At the r2SCAN level, ZrTa2SiC4 in R3m shows a mass per unit volume of 10.02 g cm⁻³, an average nearest-neighbor distance of 2.179 Å, a unit cell dimension a of 3.141 Å, a length of lattice vector c of 30.81 Å and an avg. NN distance at the Ta site (6 neighbors) of 2.228 Å.
According to HSE06, NaAg2AlCl6 in Fm-3m has a mass per unit volume of 3.326 g cm⁻³, an average nearest-neighbor distance of 2.568 Å, a unit cell dimension a of 9.849 Å and an average Cl-site bond length (first coordination sphere) of 2.298 Å.
At the r2SCAN level, Pb2Hg2S3Te in Pmmm shows a mass per unit volume of 8.386 g cm⁻³, an average nearest-neighbor distance of 2.888 Å, a unit cell dimension a of 4.124 Å, a b of 6.039 Å, a length of lattice vector c of 8.263 Å and an avg. NN distance at the Pb site (6 neighbors) of 2.952 Å.
At the r2SCAN level, GaAl7N2As6 in Pm shows a mass per unit volume of 3.944 g cm⁻³, an average nearest-neighbor distance of 2.199 Å, a unit cell dimension a of 6.570 Å, a b of 3.818 Å, a length of lattice vector c of 12.56 Å and a lattice parameter β (conventional cell) of 100.5 degrees.
According to PBEsol, LuAsSb in P4/nmm has a mass per unit volume of 8.910 g cm⁻³, an average nearest-neighbor distance of 2.824 Å, a unit cell dimension a of 4.128 Å, a length of lattice vector c of 8.131 Å and an avg. NN distance at the Lu site (9 neighbors) of 3.074 Å.
According to rev-vdW-DF2, Li2Al2Se3Te in Pm has a mass per unit volume of 3.959 g cm⁻³, an average nearest-neighbor distance of 2.451 Å, a unit cell dimension a of 7.027 Å, a b of 3.835 Å, a length of lattice vector c of 7.092 Å and a lattice parameter β (conventional cell) of 108.4 degrees.
At the HSE06+D3 level, C5H13Cl3N2Mn in P21 shows a mass per unit volume of 1.628 g cm⁻³, an average nearest-neighbor distance of 1.267 Å, a unit cell dimension a of 6.949 Å, a b of 8.172 Å, a length of lattice vector c of 9.746 Å and a lattice parameter β (conventional cell) of 104.6 degrees.
At the r2SCAN level, Al3S4 in C2/m shows a mass per unit volume of 2.823 g cm⁻³, an average nearest-neighbor distance of 2.382 Å, a unit cell dimension a of 12.88 Å, a b of 3.496 Å, a length of lattice vector c of 6.003 Å and a lattice parameter β (conventional cell) of 114.4 degrees.
At the r2SCAN level, CoNiAlSi2 in Cm shows a mass per unit volume of 5.441 g cm⁻³ and an average nearest-neighbor distance of 2.264 Å.
At the r2SCAN level, Ni3Cu3Ga2 in Pmmm shows a mass per unit volume of 9.132 g cm⁻³, an average nearest-neighbor distance of 2.492 Å, a unit cell dimension a of 3.624 Å, a b of 3.677 Å, a length of lattice vector c of 6.908 Å and an avg. NN distance at the Ni site (12 neighbors) of 2.531 Å.
At the r2SCAN level, Cs2PtBi2 in Cmcm shows a mass per unit volume of 6.951 g cm⁻³, an average nearest-neighbor distance of 3.121 Å, a unit cell dimension a of 7.724 Å, a b of 15.14 Å, a length of lattice vector c of 7.180 Å and an avg. NN distance at the Bi site (3 neighbors) of 2.830 Å.
According to r2SCAN, Ta8Ge in I4/mmm has a mass per unit volume of 15.84 g cm⁻³, an average nearest-neighbor distance of 2.823 Å, a unit cell dimension a of 9.636 Å, a length of lattice vector c of 3.434 Å and an avg. NN distance at the Ge site (14 neighbors) of 3.009 Å.
At the HSE06+D3 level, C14H24Ge2 in C2/m shows a mass per unit volume of 1.398 g cm⁻³, an average nearest-neighbor distance of 1.135 Å, a unit cell dimension a of 14.10 Å, a b of 10.61 Å, a length of lattice vector c of 5.614 Å and a lattice parameter β (conventional cell) of 107.3 degrees.
At the HSE06 level, YTaN2O in P4mm shows a mass per unit volume of 7.444 g cm⁻³, an average nearest-neighbor distance of 2.008 Å, a unit cell dimension a of 3.894 Å, a length of lattice vector c of 4.617 Å and an avg. NN distance at the Y site (4 neighbors) of 2.279 Å.
According to r2SCAN, RuCo3Ag in R3m has a mass per unit volume of 9.895 g cm⁻³, an average nearest-neighbor distance of 2.524 Å, a unit cell dimension a of 2.637 Å, a length of lattice vector c of 32.24 Å and an avg. NN distance at the Ru site (12 neighbors) of 2.616 Å.
At the r2SCAN+D3(BJ) level, titanium diselenide in R3m shows a mass per unit volume of 5.173 g cm⁻³, an average nearest-neighbor distance of 2.565 Å, a unit cell dimension a of 3.480 Å, a length of lattice vector c of 18.89 Å and an avg. NN distance at the Ti site (6 neighbors) of 2.566 Å. Experiment gives TiSe2 (hexagonal, P-3m1) a density of 5.26 g/cm³.
At the r2SCAN level, CdHg3STe3 in Pmm2 shows a mass per unit volume of 7.141 g cm⁻³, an average nearest-neighbor distance of 2.714 Å, a unit cell dimension a of 4.530 Å, a b of 9.075 Å, a length of lattice vector c of 6.386 Å and an avg. NN distance at the Cd site (4 neighbors) of 2.727 Å.
At the r2SCAN level, SbGa3P2As2 in R3m shows a mass per unit volume of 4.731 g cm⁻³, an average nearest-neighbor distance of 2.442 Å, a unit cell dimension a of 3.916 Å, a length of lattice vector c of 43.02 Å and an avg. NN distance at the Sb site (4 neighbors) of 2.825 Å.
At the r2SCAN level, La8Hg2Ag in C2/m shows a mass per unit volume of 7.482 g cm⁻³, an average nearest-neighbor distance of 3.173 Å, a unit cell dimension a of 19.64 Å, a b of 5.337 Å, a length of lattice vector c of 7.246 Å and a lattice parameter β (conventional cell) of 108.7 degrees.
According to PBEsol, CoNi2Pd2Cu3 in P4mm has a mass per unit volume of 10.13 g cm⁻³, an average nearest-neighbor distance of 2.470 Å, a unit cell dimension a of 3.740 Å, a length of lattice vector c of 6.799 Å and an avg. NN distance at the Co site (12 neighbors) of 2.556 Å.
According to r2SCAN, W4Ru2CoCu in Amm2 has a mass per unit volume of 15.58 g cm⁻³, an average nearest-neighbor distance of 2.677 Å, a unit cell dimension a of 2.741 Å, a b of 5.401 Å, a length of lattice vector c of 15.27 Å and an avg. NN distance at the W site (14 neighbors) of 2.865 Å.
At the r2SCAN+D3(BJ) level, HfSn2S6 in C2/m shows a mass per unit volume of 4.905 g cm⁻³, an average nearest-neighbor distance of 2.550 Å, a unit cell dimension a of 13.39 Å, a b of 3.640 Å, a length of lattice vector c of 8.758 Å and a lattice parameter β (conventional cell) of 105.3 degrees.
At the r2SCAN level, Ru3Ge in Pm-3m shows a mass per unit volume of 11.02 g cm⁻³, an average nearest-neighbor distance of 2.715 Å, a unit cell dimension a of 3.840 Å and an avg. NN distance at the Ru site (12 neighbors) of 2.715 Å.
At the r2SCAN+D3(BJ) level, ScSb3S2Se2Te2 in Cm shows a mass per unit volume of 5.261 g cm⁻³, an average nearest-neighbor distance of 2.678 Å, a unit cell dimension a of 19.78 Å, a b of 3.985 Å, a length of lattice vector c of 7.136 Å and a lattice parameter β (conventional cell) of 95.05 degrees.